a-InGaZnO4, O atom (bonded to 1 In, 2 Ga and 1 Zn; to 1 In and 2 Ga without the defect; 3.48 Å from the defect) at an O vacancy holding two H (charge +2; as one H on metal and a hydroxyl; the missing O was bonded to 1 In and 2 Ga; nearest metals Ga at 1.9 Å, Ga at 2.1 Å, In at 2.3 Å, Zn at 2.9 Å and Zn at 3.1 Å) by r²SCAN (remark: such values missed their lab check; a learned potential made the glass; includes a lasting rearrangement of the glass) => ¹⁷O quadrupole coupling constant (C_Q) 4.21 MHz, quadrupolar asymmetry 0.15